First-principles data

1. Al4VO7 [Cmcm], at 300 K: r2SCAN+U frequency below which heat is carried (50%) 86 cm-1, frequency below which heat is carried (90%) 280 cm-1
2. black ZnP$_2$, calculated at 600 K: r2SCAN frequency below which heat is carried (50%) 48 cm-1, frequency below which heat is carried (90%) 86 cm-1
3. orthorhombic In$_2$IrO$_6$ [Pnnm, No. 58], calculated at 300 K: r2SCAN frequency below which heat is carried (50%) 50 cm-1, frequency below which heat is carried (90%) 134 cm-1
4. monoclinic CaMg$_2$F$_6$ [C2/m, No. 12], calculated at 300 K: r2SCAN frequency below which heat is carried (50%) 68 cm-1, frequency below which heat is carried (90%) 282 cm-1
5. InB4O7 [Pmn21], at 600 K: r2SCAN frequency below which heat is carried (50%) 272 cm-1, frequency below which heat is carried (90%) 654 cm-1
6. ZrOSe [P213], at 300 K: r2SCAN frequency below which heat is carried (50%) 63 cm-1, frequency below which heat is carried (90%) 141 cm-1
7. trigonal LaAl(PO$_4$)$_2$ [P-3, No. 147], calculated at 300 K: r2SCAN frequency below which heat is carried (50%) 147 cm-1, frequency below which heat is carried (90%) 438 cm-1
8. orthorhombic Ba$_3$AlS$_4$Br [Pnma, No. 62], calculated at 600 K: r2SCAN+rVV10 frequency below which heat is carried (50%) 31 cm-1, frequency below which heat is carried (90%) 89 cm-1
9. Co3Sb4O6F6 [R3], at 300 K: r2SCAN+U frequency below which heat is carried (50%) 47 cm-1, frequency below which heat is carried (90%) 224 cm-1
10. tetragonal NaMnP [P4/nmm, No. 129], calculated at 600 K: r2SCAN frequency below which heat is carried (50%) 70 cm-1, frequency below which heat is carried (90%) 153 cm-1
11. tetragonal ordered GaSb$_{0.5}$P$_{0.5}$ [I-42d, No. 122], calculated at 300 K: r2SCAN frequency below which heat is carried (50%) 49 cm-1, frequency below which heat is carried (90%) 90 cm-1
12. tetragonal AgAlSiS$_4$ [I-4, No. 82], calculated at 600 K: r2SCAN frequency below which heat is carried (50%) 28 cm-1, frequency below which heat is carried (90%) 134 cm-1
13. Ba3CoSb2O9 [P63/mmc], at 600 K: r2SCAN+U frequency below which heat is carried (50%) 80 cm-1, frequency below which heat is carried (90%) 402 cm-1
14. Cu3MgScSe4 [P-43m], at 300 K: r2SCAN frequency below which heat is carried (50%) 24 cm-1, frequency below which heat is carried (90%) 80 cm-1
15. triclinic NbS$_2$F$_2$ [P-1, No. 2], calculated at 600 K: r2SCAN+rVV10 frequency below which heat is carried (50%) 58 cm-1, frequency below which heat is carried (90%) 134 cm-1
16. orthorhombic K$_2$S$_3$ [Cmc2$_1$, No. 36], calculated at 300 K: r2SCAN+rVV10 frequency below which heat is carried (50%) 47 cm-1, frequency below which heat is carried (90%) 100 cm-1
17. cubic AgAlCr$_4$Se$_8$ [F-43m, No. 216], calculated at 300 K: r2SCAN frequency below which heat is carried (50%) 29 cm-1, frequency below which heat is carried (90%) 92 cm-1
18. monoclinic Nb$_2$PdSe$_2$S$_4$ [C2/m, No. 12], calculated at 600 K: r2SCAN+rVV10 frequency below which heat is carried (50%) 53 cm-1, frequency below which heat is carried (90%) 147 cm-1
19. orthorhombic Nb$_2$O$_5$ [P2$_1$2$_1$2$_1$, No. 19], calculated at 600 K: r2SCAN frequency below which heat is carried (50%) 53 cm-1, frequency below which heat is carried (90%) 240 cm-1
20. Hf2ZrNi4Bi4 [I-42m], at 600 K: r2SCAN frequency below which heat is carried (50%) 40 cm-1, frequency below which heat is carried (90%) 103 cm-1
21. tetragonal ordered MgSe$_{0.5}$S$_{0.5}$ [P-4m2, No. 115], calculated at 300 K: r2SCAN frequency below which heat is carried (50%) 59 cm-1, frequency below which heat is carried (90%) 129 cm-1
22. monoclinic PtSeS [P2$_1$/m, No. 11], calculated at 600 K: r2SCAN+rVV10 frequency below which heat is carried (50%) 73 cm-1, frequency below which heat is carried (90%) 127 cm-1
23. monoclinic AlTaO$_4$ [P2$_1$/c, No. 14], calculated at 600 K: r2SCAN frequency below which heat is carried (50%) 90 cm-1, frequency below which heat is carried (90%) 275 cm-1
24. tetragonal CaCoN [P4$_2$/mmc, No. 131], calculated at 300 K: r2SCAN frequency below which heat is carried (50%) 134 cm-1, frequency below which heat is carried (90%) 317 cm-1